Ga3NPAs(010) [Imm2], 7.4 Å thick layer / DFT-LDA / electron affinity (EA): 4.89 eV
AuCsTeSe2(001) [C2/c], 10.9 Å thick layer / DFT (r2SCAN) / electron affinity (EA): 3.36 eV
ULi4O5(110) [I4/m], 9.5 Å thick layer / TASK / electron affinity (EA): 2.75 eV
V2Y2O7(110) [C2/m], 16.0 Å thick layer / r2SCAN+D3(BJ) / electron affinity (EA): 2.85 eV
CdLiBO3(110) [P-1], 4.4 Å thick layer / DFT (r2SCAN) / electron affinity (EA): 2.61 eV
Ir2Si(001) [Pnma], 3.8 Å thick layer / hybrid DFT (HSE06) (remark: doubtful) / electron affinity (EA): 4.66 eV
ordered PtS1.25Te0.75 [Pm], 2D form, thickness 1 layer / TASK (remark: doubtful) / electron affinity (EA): 3.97 eV
ZnMg2O3(100) [Cmc2_1], 9.8 Å thick layer / DFT (r2SCAN) / electron affinity (EA): 2.55 eV
HfSTe [P3m1], 2D form, 3L / DFT (r2SCAN) / electron affinity (EA): 4.66 eV
Zn2SrP2(101) [I4/mmm], 11.2 Å thick layer / PBEsol+U / electron affinity (EA): 3.84 eV
AlSrSiH(11-20) [P3m1], 4.2 Å thick layer / DFT (PBEsol) / electron affinity (EA): 3.32 eV
ordered Cs0.2Rb0.8Br(110) [I4/mmm], 13.9 Å thick layer / DFT (r2SCAN) / electron affinity (EA): 1.13 eV